Formula & Method & Remark & Energy barrier of the proposed pathway from the isolated adsorbed reactants [eV] \\
\hline
reaction ZrI* + H* → Zr* + HI* on Al-terminated D023-ZrAl3(110) & optB88-vdW//rev-vdW-DF2 & the same calculation in rev-vdW-DF2 missed its lab check; no saddle was found on the path & 2.60 \\
Si₂H₆* + Br* → SiH₃SiH₂* + HBr* step on Sc/Si-terminated ScSi(010) in the c < a < b axis setting & rev-vdW-DF2 & this method missed its lab check; no saddle, and the path may rise further & 3.04 \\
AlH(CH₃)₂Cl* + NiCl* → Al(CH₃)₂Cl* + NiHCl* step on the (101̄1) surface of Ni₂Al₃ with Al termination & r2SCAN+rVV10//rev-vdW-DF2 & the same calculation in rev-vdW-DF2 missed its lab check; no saddle was found on the path & 0.30 \\
Ru(CH₃)F₄* + H* → RuF₄* + CH₄* step on the (110) surface of RuAl with mixed Al/Ru termination & rev-vdW-DF2 & this method missed its lab check; the barrier may be far too high, as the top wasn't joined to the reactant; no saddle, as the path falls straight to the products & 1.24 \\